DFT results

In4Zn5As4Te5 [Cmc2_1] / G0W0@r2SCAN (with r2SCAN's spin-orbit coupling added) / theoretical least direct gap by G0W0 with spin-orbit coupling 0.95 eV / theoretical excess of the least direct gap over the band gap by G0W0 with spin-orbit coupling 0.00 eV
Zn2Sc3In5Sn2O18 [P3] / G0W0@r2SCAN (with r2SCAN's spin-orbit coupling added) / theoretical least direct gap by G0W0 with spin-orbit coupling 4.15 eV / theoretical excess of the least direct gap over the band gap by G0W0 with spin-orbit coupling 0.02 eV
AgZn2AlSe4 [I-42m] / G0W0@r2SCAN (with r2SCAN's spin-orbit coupling added) / theoretical least direct gap by G0W0 with spin-orbit coupling 2.44 eV / theoretical excess of the least direct gap over the band gap by G0W0 with spin-orbit coupling 0.00 eV
AlBeZnLiS4 [Pc] / G0W0@r2SCAN (with r2SCAN's spin-orbit coupling added) / theoretical least direct gap by G0W0 with spin-orbit coupling 5.24 eV / theoretical excess of the least direct gap over the band gap by G0W0 with spin-orbit coupling 0.00 eV